La2Ir3AuSn4 (P-4m2) / r2SCAN / permittivity at 633 nm (ε1) -0.80 / permittivity at 633 nm (ε2) 13
In3Rh4Ta (P4/mmm) / r2SCAN / calculated band gap with spin-orbit coupling 0.00 eV